Simulation summary

HfSiO<sub>4</sub> [#141], interstitial C, in the lowest form on its migration path / r2SCAN meta-GGA (remark: a rival form or path lies close; an unsure charge correction; not checked against measurements) / relaxation volume (charge +4, Fermi level at the valence band top): 9.8 Å³ / relaxation volume (charge +4, Fermi level at the conduction band bottom): 25.7 Å³
quartz (SiO<sub>2</sub>) [#154], C incorporated on the O sublattice paired with P incorporated on the Si sublattice, net spin 0 μB at charge +3 and 1 μB at charge +2 / r2SCAN meta-GGA (remark: one charge is never the lowest (negative U); the pair isn't bound at some charges; an unsure charge correction; such energies were too low in their lab check) / vertical emission energy if radiative (electron capture at charge +3): 3.38 eV / vertical photoionization energy (hole release from charge +3): 3.23 eV
wurtzite ZnO, S incorporated on the O sublattice paired with a Zn vacancy, charge -1, spin 1/2, about Cs symmetry, nucleus: Zn with 3 O at 1.94 to 1.96 Å and 1 S at 2.31 Å, 2.31 Å from the atom with the most spin / r2SCAN on HSE06 geometries (remark: this charge is never the stable one) / quadrupole coupling eQVzz/h of ⁶⁷Zn: 12.3 MHz / net spin on the atom (in its Voronoi cell): 0.019 electrons
bare m-HfO<sub>2</sub>(-111) surface, ligand transfer O* + SiF4 → O-SiF3* + F*, which hands F to a top Hf atom (originally bonded to 6 O), 1.31 nm² cell / r2SCAN+rVV10 (remark: the saddle covers only a later part of the step) / zero-point correction to the activation barrier (from the adsorbed state): -0.02 eV / zero-point correction to the transition-state energy (relative to the separated reactants): 0.03 eV
(100)-oriented Si<sub>0.5</sub>Ge<sub>0.5</sub> in the 2×1 dimer reconstruction with one chemisorbed Cl at every dimer atom, intact adsorbed RuO4, coverage 0.82 per nm² / r2SCAN on r2SCAN+rVV10 geometries (remark: one random arrangement of the alloy; at best metastable, as a reacted form is lower; a bond of the surface opens) / shift of the vacuum level by the adsorbate (relative to the adsorbate-free surface): 0.04 eV
(10-10) LaCl<sub>3</sub>, reaction La* + 3 Cl* + 2 H2O(g) → La vacancy + LaCl(OH)2(g) + 2 HCl(g) at a top La atom (originally bonded to 8 Cl), 1.96 nm² cell / rev-vdW-DF2//r2SCAN+rVV10 (remark: r2SCAN+rVV10 missed its lab check on which materials etch) / overall reaction energy per atom removed: 5.56 eV
surface reaction O<sub>3</sub>_ads → O<sub>2</sub>_ads + O_ads on Ru(0001) with 2.9 × 10¹⁴ cm⁻² of preadsorbed C<sub>2</sub>H<sub>5</sub>, 1.02 nm² cell / r2SCAN+rVV10//rev-vdW-DF2 (remark: the same calculation in rev-vdW-DF2 missed its lab check on clean surfaces' barriers; the layer rearranges into a higher form than its reference, and a lower one may exist; the search may have missed a lower arrangement of the layer; no saddle, as the path falls straight to the products; a reactant or product has no intact minimum) / energy of the proposed path's top relative to the gas-phase reactant: -3.45 eV
surface reaction Ir(CH<sub>2</sub>CHCH<sub>2</sub>)<sub>3</sub>_ads → Ir(CH<sub>2</sub>CHCH<sub>2</sub>)<sub>2</sub>(CH<sub>2</sub>CCH<sub>2</sub>)_ads + H_ads on Ir(111) with 3.7 × 10¹⁴ cm⁻² of preadsorbed NH, 1.61 nm² cell / r2SCAN+rVV10//rev-vdW-DF2 (remark: the same calculation in rev-vdW-DF2 missed its lab check on clean surfaces' barriers; counts from the reactant's rearranged layer; the top may be too high, as its layer is in a higher form than the reactant's; the search may have missed a lower arrangement of the layer; the barrier may be too low, as DFT didn't follow the whole path; any barrier to entering the layer is left out) / energy of the transition state relative to the gas-phase reactant: -0.84 eV
diamond-cubic Ge [#227], substitutional Al dopant paired with a substitutional S dopant, in its lowest form at each charge / HSE06 hybrid DFT / transition level above the valence band top at a hydrostatic volume change of -1.5% (+1/0): 0.488 eV / transition level above the valence band top at a hydrostatic volume change of +1.5% (+1/0): 0.451 eV / transition level above the valence band top at -2% biaxial strain in the (001) plane in the most favourable orientation (+1/0): 0.364 eV / transition level above the valence band top at +2% biaxial strain in the (001) plane in the most favourable orientation (+1/0): 0.244 eV / transition level above the valence band top at -1% strain under uniaxial stress along [110] in the most favourable orientation (+1/0): 0.390 eV / transition level above the valence band top at +1% strain under uniaxial stress along [110] in the most favourable orientation (+1/0): 0.394 eV
a-InGaZnO (In:Ga:Zn = 2:1:3), O atom (of a hydroxyl; neighbours Zn at 1.97 Å (which has 4 O), Zn at 1.97 Å (4 O), Zn at 2.10 Å (4 O); H at 0.986 Å; 0.99 Å from the defect) at interstitial H (charge +1; as a hydroxyl; nearest metals Zn at 2.4 Å, Zn at 2.5 Å, Zn at 2.6 Å, Ga at 2.9 Å and Zn at 3.2 Å) / LAK with a full core hole on r2SCAN geometries (remark: such values missed their lab check; a learned potential made the glass; includes a lasting rearrangement of the glass) / shift of the onset of the O K-edge absorption (relative to the same atom without the defect): 2.25 eV / shift of the centroid of the O K-edge absorption (relative to the same atom without the defect): 0.80 eV
dissociation of adsorbed Mo(C<sub>6</sub>H<sub>6</sub>)<sub>2</sub> to adsorbed Mo(C<sub>6</sub>H<sub>6</sub>) and C<sub>6</sub>H<sub>6</sub> on the Mo(110) surface with CO preadsorbed at a coverage of 9.1 nm⁻², 1.75 nm² cell / RPBE//rev-vdW-DF2 (remark: the program warned about an electronic state; the barrier may be too high, as the path starts above the reactants' lowest state; the path may rise further; only an estimate, as no saddle converged; the reactant is unbound in this method, so this means little) / activation barrier from the adsorbed reactant: 1.15 eV
gaseous Ti(vinyl)(NMe2)3, name: tris(dimethylamido)(vinyl)titanium / binary-encounter-Bethe (BEB) theory on Hartree-Fock orbitals with an ωB97M-V threshold (remark: not checked against measurements) / total electron-impact ionization cross section at 50 eV: 29.6 Å² / total electron-impact ionization cross section at 70 eV: 31.5 Å² / total electron-impact ionization cross section at 100 eV: 30.9 Å² / total electron-impact ionization cross section at 200 eV: 24.7 Å² / total electron-impact ionization cross section at 500 eV: 14.5 Å² / total electron-impact ionization cross section at 1000 eV: 8.83 Å²
tetragonal HfO<sub>2</sub>:Sr,Ta (P42/nmc, 3.12% Sr and 6.25% Ta relative to all cations), stress-free, one quasi-random Hf29Ta2SrO64 cell / r2SCAN meta-GGA (remark: the same calculation in r2SCAN+rVV10 missed its lab check; the tetragonal cell is distorted, and is tetragonal only on average) / energy relative to the polar Pca21 phase: 48.7 meV per formula unit
the reaction Rh(cod)(Cp)* → Rh(cyclo[CCHCHCHCH])(cod)* + H* on Rh(111) precovered with 7.6 O per nm², 1.57 nm² cell, cod: 1,5-cyclooctadiene / harmonic transition-state theory on RPBE//rev-vdW-DF2 (remark: the layer rearranges into a higher form than its reference, and a lower one may exist; the layer has a lower arrangement that the search missed; the search may have missed a lower arrangement of the layer; may be too fast, as any rise to the separated fragments isn't counted; the reactant is unbound in this method, so this means little) / log10 of the forward rate constant in s⁻¹ (200 °C): 5.5 / log10 of the forward rate constant in s⁻¹ (300 °C): 6.9 / log10 of the forward rate constant in s⁻¹ (400 °C): 7.8
a-InGaZnO (In:Ga:Zn = 1:1:4), O atom (bonded to 1 In, 1 Ga and 1 Zn; 1.70 Å from the defect) at interstitial H (charge -1; as a hydroxyl; nearest metals Zn at 2.4 Å, Ga at 2.6 Å, Zn at 2.6 Å, Ga at 2.7 Å and Zn at 2.8 Å) / LAK on r2SCAN geometries (remark: such values missed their lab check; a learned potential made the glass; the structure isn't a minimum in HSE06; it may ionize in a larger cell; metals trap two of the electrons, and in HSE06 such forms are almost never as stable as charge +1; includes a lasting rearrangement of the glass) / quadrupole coupling C_Q of ¹⁷O: 3.15 MHz
inward migration of O at the ScSi(010) surface with Sc termination, axes c < a < b, the most weakly bound atom of an adsorbed layer of 5.2 O atoms/nm² (3 per cell), with the others left on the surface, from its most stable site up to 2.15 Å deep to that 2.15 to 4.3 Å deep / RPBE on rescaled rev-vdW-DF2 geometries (remark: not checked against measurements; the saddle leads to a state with a displaced host atom) / overall barrier (without zero-point energy): 0.80 eV
surface obtained from bare a-Al<sub>2</sub>O<sub>3</sub> by exchanging 5.4 O per nm² for 2 Cl apiece, reaction O(surface) + Cl2(g) → 2 Cl(surface) + 1/2 O2(g), 1.11 nm² cell / r2SCAN+rVV10 (remark: not checked against measurements; a rebuilt layer, which a real surface needn't reach; one patch of a glass that a learned potential made) / mean reaction energy (from zero up to this coverage): -0.31 eV
Ni [Fm-3m], free-standing 0.56 nm diameter [111] nanowire, 14 atoms per repeat / GGA-PBEsol / share of the bulk's bonds lost in the ideal cut (bonds of up to 2.94 Å): 43 % / share of undercoordinated atoms in the ideal cut: 100 %
an adatom of Mn on free-standing monolayer 2H-WSe2 / r2SCAN+rVV10 (remark: not checked against measurements) / formation energy when neutral (from α-Mn): 2.79 eV
bare Cu(111), intact adsorbed SiMe(OMe)3, coverage 1.14 per nm² / r2SCAN on r2SCAN+rVV10 geometries / work function with the adsorbate: 3.47 eV
gaseous SbH2(NHtBu)⁺, doublet, cation of: (tert-butylamido)dihydridoantimony / ωB97X-D3(BJ) (remark: the ion is at best metastable) / Hirshfeld charge on the Sb atom: 0.52 e / Hirshfeld charge on each lone H on the central Sb: 0.00 e / Hirshfeld charge on the tert-butylamido ligand: 0.49 e / Hirshfeld spin population on the Sb atom: 0.11 / Hirshfeld spin population on each lone H on the central Sb: 0.04 / Hirshfeld spin population on the tert-butylamido ligand: 0.83
bare Pt(111), ordered monolayer of the phosphonic acid C11H25O4P (R-PO(OH)2 → RPO3H* + ½ H2, R = 11-hydroxyundecyl), 5 molecules per nm², 1 per cell / optB88-vdW on rev-vdW-DF2 geometries (remark: this kind of calculation missed its lab check; such changes were mostly too negative; noisy by about 0.05 eV; includes a rearrangement of the surface) / change in work function on coating: -1.90 eV
clean anatase TiO<sub>2</sub>(101) surface, C atom (in C9H21O3Ti; bonded to H, O and 2 C; C-O 1.45 Å, C-C 1.51 to 1.52 Å; one of 2 alike) of the adsorbed product of the step Ti(OiPr)4 → Ti(OiPr)3* + OiPr*, coverage 0.86 per nm² / r2SCAN+rVV10 (remark: the product may have lower forms) / bond length C-H: 1.09 Å / height above the adsorbate-free surface's top heavy atom: 2.5 Å
adlayer of hfac on Al/Cu-terminated θ-CuAl2(101), 1.88 nm² cell, hfac: hexafluoroacetylacetonate / rev-vdW-DF2 (remark: not checked against measurements; the surface itself rearranges) / mean formation energy per adsorbate (0.5 per nm², against H2O(g), CH4(g), HF(g) and H2(g)): 7.54 eV / mean formation energy per adsorbate (2.1 per nm², against H2O(g), CH4(g), HF(g) and H2(g)): 7.72 eV / mean formation energy per adsorbate (2.7 per nm², against H2O(g), CH4(g), HF(g) and H2(g)): 7.86 eV